DFT results

ωB97M-V//ωB97X-D3(BJ) run on ligand-exchange pathway from TaH(CH3O)4 + SiH4 to TaH2(CH3O)3 + SiH3OCH3 in the gas phase (remark: not checked against measurements) finished: enthalpy change from reactants to products at 298 K = 64.3 kJ/mol, free enthalpy of reaction Δ_rG at 100 °C and 1 bar = 49.8 kJ/mol, free enthalpy of reaction Δ_rG at 200 °C and 1 bar = 45.6 kJ/mol, free enthalpy of reaction Δ_rG at 300 °C and 1 bar = 41.3 kJ/mol, free enthalpy of reaction Δ_rG at 400 °C and 1 bar = 37.0 kJ/mol
RPBE//rev-vdW-DF2 run on reaction Mo(OH)Cl4* + H* → MoCl4* + H2O* on Mo/Si-terminated tetragonal MoSi2(110) (remark: the saddle is only one stage's, and another may be higher; DFT didn't follow the whole path) finished: barrier height from the separately adsorbed reactants = 1.08 eV
RPBE//r2SCAN+rVV10 run on initially bare Ru(10-10), after adsorbing 13.1 F per nm², 0.92 nm² cell (remark: r2SCAN+rVV10 missed its lab check on level shifts; r2SCAN+rVV10's magnetism here may be an artefact) finished: vacuum level relative to the Fermi level = 6.46 eV, modification-induced work function change, ΔΦ = 1.90 eV
r2SCAN with HSE06 band edges run on Zn4SeS3 (P-43m), Sn on Se's site, an ordered alloy finished: 0–0 transition energy for electron capture starting from charge state +1 = 1.60 eV, Franck–Condon shift for electron capture at charge +1 = 0.43 eV, mean phonon energy of the q → q − 1 electron-capture transition with q = +1 = 23 meV, lower bound on the HR factor for electron capture at charge +1 = 19.3, classical electron capture barrier for charge state +1 = 0.79 eV, photoluminescence linewidth at room temperature for recombination of a conduction-band electron with the defect in charge state +1 = 0.36 eV